{"compound": "AgMn2AlO4 (silver manganese aluminum oxide)", "space_group": "I-42m", "method": "r²SCAN", "remark": "not the ground state", "volume [Å³/atom]": 12.9}
{"compound": "Sc3Y2GaN6 (scandium yttrium gallium nitride)", "space_group": "P3m1", "method": "r2SCAN+D3(BJ)", "volume [Å³/atom]": 14.3}
{"compound": "Hf3S3Se2Te", "space_group": "P3m1", "system": "biaxially strained by +2.25% in the (0001) plane", "method": "LDA", "volume [Å³/atom]": 23.4}
{"compound": "ZnSiS3", "space_group": "R-3", "method": "r2SCAN+D3(BJ)-ATM", "mean electron effective mass [m_e]": 0.52}